tetragonal Ag₆AuIn (P4/mmm, No. 123)
functional: DFT (r2SCAN)
permittivity at 633 nm (ε1): -21
permittivity at 633 nm (ε2): 6.5

monoclinic Ta₂Nb₂C₃ (C2/m, No. 12)
functional: DFT (r2SCAN)
permittivity at 633 nm (ε1): 1.9
permittivity at 633 nm (ε2): 22